Calculated properties

GaAl3P2Sb2 in Amm2, #38, Pb on the Ga site, 1 in 4 by r²SCAN -> energy of substitution 1.4 eV
IrRuNi6Ge2Si6 in R3 by r²SCAN+rVV10 -> N(E) within ~0.4 eV of E_F 0.312 states/eV per atom
BaTiO3(001) in P2_1/m, #11, 6.3 Å film by r²SCAN -> surface energy per unit area 0.4 J m⁻²
Ti2SiSb3 in P-4m2 by PBEsol -> N(E) within ~0.4 eV of E_F 0.395 states/eV per atom
AlGaSiO5 in Cmc2_1, #36 by evGW@r²SCAN -> calculated energy gap 7.5 eV
Ti2TaB6 in P-31m, #162, neutral H interstitial defect, 27-atom cell by optB88-vdW -> N(E) within ~0.4 eV of E_F 0.237 states/eV per atom
ZrSi2O6 in C2/c, #15, As on the O site (site 3 of 3), 1 in 24 by r²SCAN+rVV10 -> total spin moment per cell 1 μB, largest local magnetic moment (spin contribution) 0.385 μB
RuCuAl2 in Fm-3m, #225 by LDA -> N(E) within ~0.2 eV of E_F 0.401 states/eV per atom, mean Fermi speed 6.880 10⁵ m/s